B2Ti3 (P4/mbm, no. 127) | DFT-r2SCAN | max. phonon frequency 733 cm^-1 | phonon band centre 346 cm^-1 | Debye temperature from the mean phonon frequency 663 K | maximum phonon gap 180 cm^-1 | zero-point energy 64.3 meV per atom | isochoric specific heat capacity (298 K) 0.593 J/g·K
BiCaO5P (P-1, no. 2) | DFT-r2SCAN | max. phonon frequency 1115 cm^-1 | frequency of the uppermost LO branch as q → 0 1115 cm^-1 | phonon band centre 411 cm^-1 | Debye temperature from the mean phonon frequency 788 K | maximum phonon gap 321 cm^-1 | zero-point energy 76.4 meV per atom
OTi6 (P-31c, no. 163) | DFT-r2SCAN | max. phonon frequency 511 cm^-1 | phonon band centre 257 cm^-1 | Debye temperature from the mean phonon frequency 494 K | maximum phonon gap 126 cm^-1 | zero-point energy 47.9 meV per atom | isochoric specific heat capacity (298 K) 0.500 J/g·K
Na2S4O6·2H2O (C2, no. 5) | DFT-r2SCAN | max. phonon frequency 3746 cm^-1 | frequency of the uppermost LO branch as q → 0 3737 cm^-1 | phonon band centre 690 cm^-1 | Debye temperature from the mean phonon frequency 1324 K | maximum phonon gap 1999 cm^-1 | zero-point energy 128.3 meV per atom
groatite (CaH2Mn2NaO12P3) | r2SCAN+U | max. phonon frequency 2730 cm^-1 | frequency of the uppermost LO branch as q → 0 2730 cm^-1 | phonon band centre 559 cm^-1 | Debye temperature from the mean phonon frequency 1073 K | maximum phonon gap 1125 cm^-1 | zero-point energy 104.0 meV per atom
KAuS (Cmcm) | r2SCAN+rVV10 | max. phonon frequency 349 cm^-1 | frequency of the uppermost LO branch as q → 0 349 cm^-1 | phonon band centre 143 cm^-1 | Debye temperature from the mean phonon frequency 275 K | maximum phonon gap 92 cm^-1 | zero-point energy 26.7 meV per atom
Au2Mn (I4/mmm, no. 139) | DFT-r2SCAN | max. phonon frequency 206 cm^-1 | phonon band centre 114 cm^-1 | Debye temperature from the mean phonon frequency 220 K | maximum phonon gap 17 cm^-1 | zero-point energy 21.3 meV per atom | isochoric specific heat capacity (298 K) 0.162 J/g·K
double perovskite Ba2O6RuTm | DFT-r2SCAN | max. phonon frequency 775 cm^-1 | phonon band centre 293 cm^-1 | Debye temperature from the mean phonon frequency 563 K | maximum phonon gap 103 cm^-1 | zero-point energy 54.6 meV per atom | isochoric specific heat capacity (298 K) 0.320 J/g·K
zinc blende HgSe | r2SCAN+rVV10 (remark: may be too low, without LO-TO splitting) | max. phonon frequency 181 cm^-1
Ba2LuInSe5 (Cmc21) | r2SCAN+rVV10 | max. phonon frequency 252 cm^-1 | frequency of the uppermost LO branch as q → 0 252 cm^-1 | phonon band centre 117 cm^-1 | Debye temperature from the mean phonon frequency 225 K | maximum phonon gap 17 cm^-1 | zero-point energy 21.8 meV per atom
Ba5AuI5 (C2/m) | r2SCAN+rVV10 (remark: may be too low, without LO-TO splitting) | max. phonon frequency 107 cm^-1
Hf2TiC3 (P-3m1) | DFT-r2SCAN | max. phonon frequency 713 cm^-1 | phonon band centre 385 cm^-1 | Debye temperature from the mean phonon frequency 738 K | maximum phonon gap 91 cm^-1 | zero-point energy 71.5 meV per atom | isochoric specific heat capacity (298 K) 0.250 J/g·K
CuPt2S4 (P2/m, no. 10) | DFT-r2SCAN | max. phonon frequency 399 cm^-1 | phonon band centre 233 cm^-1 | Debye temperature from the mean phonon frequency 446 K | maximum phonon gap 35 cm^-1 | zero-point energy 43.2 meV per atom | isochoric specific heat capacity (298 K) 0.266 J/g·K
La2NiO6Sn (P21/c, no. 14) | r2SCAN+U | max. phonon frequency 649 cm^-1 | phonon band centre 304 cm^-1 | Debye temperature from the mean phonon frequency 583 K | maximum phonon gap 29 cm^-1 | zero-point energy 56.6 meV per atom | isochoric specific heat capacity (298 K) 0.369 J/g·K
Rb2LiVCl6 (C2/m) | r2SCAN+U | max. phonon frequency 359 cm^-1 | phonon band centre 150 cm^-1 | Debye temperature from the mean phonon frequency 288 K | maximum phonon gap 0 cm^-1 | zero-point energy 28.0 meV per atom | isochoric specific heat capacity (298 K) 0.533 J/g·K
Cd2OSe (Pnma, no. 62) | DFT-r2SCAN (remark: may be too low, without LO-TO splitting) | max. phonon frequency 494 cm^-1
GeIrO6Sr (P-31c, no. 163) | DFT-r2SCAN | max. phonon frequency 732 cm^-1 | phonon band centre 376 cm^-1 | Debye temperature from the mean phonon frequency 721 K | maximum phonon gap 71 cm^-1 | zero-point energy 69.9 meV per atom | isochoric specific heat capacity (298 K) 0.372 J/g·K
B10H10Li2 (P6422, no. 181) | DFT-r2SCAN | max. phonon frequency 2605 cm^-1 | phonon band centre 966 cm^-1 | Debye temperature from the mean phonon frequency 1854 K | maximum phonon gap 1426 cm^-1 | zero-point energy 179.7 meV per atom | isochoric specific heat capacity (298 K) 1.63 J/g·K
MnS3Zn2 (Cc, no. 9) | DFT-r2SCAN | max. phonon frequency 339 cm^-1 | frequency of the uppermost LO branch as q → 0 339 cm^-1 | phonon band centre 210 cm^-1 | Debye temperature from the mean phonon frequency 402 K | maximum phonon gap 60 cm^-1 | zero-point energy 39.0 meV per atom
perovskite BaS3Zr | r2SCAN+rVV10 | max. phonon frequency 428 cm^-1 | phonon band centre 175 cm^-1 | Debye temperature from the mean phonon frequency 336 K | maximum phonon gap 83 cm^-1 | zero-point energy 32.6 meV per atom | isochoric specific heat capacity (298 K) 0.357 J/g·K
La6O12Pt (R-3, no. 148) | DFT-r2SCAN (remark: may be too low, without LO-TO splitting) | max. phonon frequency 627 cm^-1
MgMnO6Ti2 (R3, no. 146) | r2SCAN+U | max. phonon frequency 757 cm^-1 | frequency of the uppermost LO branch as q → 0 757 cm^-1 | phonon band centre 381 cm^-1 | Debye temperature from the mean phonon frequency 731 K | maximum phonon gap 8 cm^-1 | zero-point energy 70.8 meV per atom
SD-Li2NO2P | DFT-r2SCAN | max. phonon frequency 1188 cm^-1 | frequency of the uppermost LO branch as q → 0 1188 cm^-1 | phonon band centre 524 cm^-1 | Debye temperature from the mean phonon frequency 1005 K | maximum phonon gap 59 cm^-1 | zero-point energy 97.4 meV per atom
KNa3O5W (C2/m, no. 12) | DFT-r2SCAN | max. phonon frequency 858 cm^-1 | frequency of the uppermost LO branch as q → 0 858 cm^-1 | phonon band centre 313 cm^-1 | Debye temperature from the mean phonon frequency 601 K | maximum phonon gap 77 cm^-1 | zero-point energy 58.2 meV per atom
VTe2 (C2/m) | r2SCAN+rVV10 | max. phonon frequency 268 cm^-1 | phonon band centre 131 cm^-1 | Debye temperature from the mean phonon frequency 251 K | maximum phonon gap 22 cm^-1 | zero-point energy 24.4 meV per atom | isochoric specific heat capacity (298 K) 0.235 J/g·K
X1-Ho2O5Si | DFT-r2SCAN | max. phonon frequency 1080 cm^-1 | frequency of the uppermost LO branch as q → 0 1073 cm^-1 | phonon band centre 405 cm^-1 | Debye temperature from the mean phonon frequency 777 K | maximum phonon gap 237 cm^-1 | zero-point energy 75.3 meV per atom
CdCu2Se3SnTe (Cm, no. 8) | r2SCAN+rVV10 (remark: may be too low, without LO-TO splitting) | max. phonon frequency 232 cm^-1
Mg3HgTe4 (P-43m) | r2SCAN+rVV10 | max. phonon frequency 285 cm^-1 | frequency of the uppermost LO branch as q → 0 285 cm^-1 | phonon band centre 141 cm^-1 | Debye temperature from the mean phonon frequency 271 K | maximum phonon gap 99 cm^-1 | zero-point energy 26.3 meV per atom
Cr5InSe8 (Cm, no. 8) | DFT-r2SCAN (remark: has imaginary modes; may be too low, without LO-TO splitting) | max. phonon frequency 298 cm^-1
matlockite-type BrFSr (P4/nmm, no. 129) | DFT-r2SCAN | max. phonon frequency 362 cm^-1 | frequency of the uppermost LO branch as q → 0 362 cm^-1 | phonon band centre 157 cm^-1 | Debye temperature from the mean phonon frequency 301 K | maximum phonon gap 21 cm^-1 | zero-point energy 29.2 meV per atom
CoF5In (C2/c, no. 15) | r2SCAN+U | max. phonon frequency 645 cm^-1 | frequency of the uppermost LO branch as q → 0 645 cm^-1 | phonon band centre 261 cm^-1 | Debye temperature from the mean phonon frequency 500 K | maximum phonon gap 17 cm^-1 | zero-point energy 48.5 meV per atom
B4BiCr3O12 (R32, no. 155) | r2SCAN+U | max. phonon frequency 1411 cm^-1 | frequency of the uppermost LO branch as q → 0 1408 cm^-1 | phonon band centre 543 cm^-1 | Debye temperature from the mean phonon frequency 1042 K | maximum phonon gap 196 cm^-1 | zero-point energy 101.1 meV per atom